Calculated properties

compound & space group & system & functional & remark & result \\
\hline
strontium palladium gold silicide (SrPdAuSi$_{2}$) & No. 119 & +1.2% uniaxial strain along [110] & DFT (PBEsol) & without LO-TO splitting & highest zone-center phonon 353 cm-1 \\
LiSi2P3 & Imm2 & - & hybrid DFT (HSE06) & - & volume 18.9 Å³/atom \\
NbZrC & P3m1 & - & DFT (PBEsol) & doubtful: the cell is unstable against strain in DFT & elastic constant C11 364.8 GPa; elastic constant C12 91.23 GPa; elastic constant C13 82.39 GPa; elastic constant C33 315.0 GPa; elastic constant C44 -10.53 GPa \\
CdZn3Si2O8 & R-3m & - & DFT (PBEsol) & - & bulk modulus 192 GPa \\
ordered W$_{0.75}$Mo$_{0.25}$Se$_{0.5}$Te$_{1.5}$ & No. 156 & +2.4% uniaxial strain along [1-100], other dimensions held & rVV10 & - & lowest optical phonon at the zone centre (negative if imaginary) 13.73 cm⁻¹ \\
η-Ti3N2 & R-3m & at 15 GPa & DFT (PBEsol) & - & volume 10.3 Å³/atom \\
Au-In compound Au$_{3}$In & No. 123 & - & DFT (PBEsol) & - & resistivity times mean free path, ρλ (in the basal plane) 8.667 10⁻¹⁶ Ω m²; resistivity times mean free path, ρλ (along c) 9.174 10⁻¹⁶ Ω m² \\
AgHg2InS4 & I-42m & +2% uniaxial strain along [001] & r2SCAN+SOC & - & energy relative to the unstrained cell 0.748 meV/atom; uniaxial stress, positive in tension 0.491 GPa \\
ordered Ga$_{0.8}$Al$_{0.2}$Sb$_{0.8}$As$_{0.2}$ & No. 119 & - & DFT (LDA) & - & elastic constant C33 90.60 GPa; elastic constant C44 43.72 GPa; Poisson's ratio (Hill average) 0.249; Vickers hardness (empirical estimate) 5.332 GPa; longitudinal speed of sound in a polycrystal 4.431 km/s; transverse speed of sound in a polycrystal 2.561 km/s \\
titanium platinum silicide (TiPt$_{6}$Si$_{4}$) & No. 187 & - & PET-OMat-S (machine-learned potential) & - & elastic constant C44 42.77 GPa; Poisson's ratio (Hill average) 0.392; longitudinal speed of sound in a polycrystal 4.370 km/s; transverse speed of sound in a polycrystal 1.839 km/s; elastic Debye temperature 249.4 K \\
calcium copper carbide (CaCuC$_{2}$) & No. 38 & - & DFT (r2SCAN) & - & volume 13.1 Å³/atom \\
calcium platinum hydride (Ca$_{2}$PtH$_{4}$) & No. 139 & - & hybrid DFT (HSE06) & - & density 5.365 g/cm³; mean distance to the nearest neighbour 1.995 Å; lattice constant a 3.586 Å; lattice constant c 13.45 Å; mean distance from the Ca site to its 8 nearest neighbours 2.407 Å \\
ordered InP$_{0.75}$As$_{0.25}$ & No. 156 & - & hybrid DFT (HSE06) & - & lowest optical phonon at the zone centre (negative if imaginary) 41.82 cm⁻¹ \\
La-Y-Au-Zn compound LaYAuZn & No. 216 & - & SOGGA & - & volume 23.7 Å³/atom \\
YScP2 & P4/mmm & - & PET-OMAD-S (machine-learned potential) & - & bulk modulus 89 GPa \\
iron(II) sulfide & No. 194 & - & MACE-MPA-0 (machine-learned potential) & without LO-TO splitting & highest zone-center phonon 273 cm-1 \\